LiBiSSe [R3m] by r2SCAN => calculated bandgap 1.60 eV
monoclinic Zn$_{2}$Mn$_{2}$S$_{3}$Te [Pm, No. 6] by r2SCAN => calculated bandgap 0.40 eV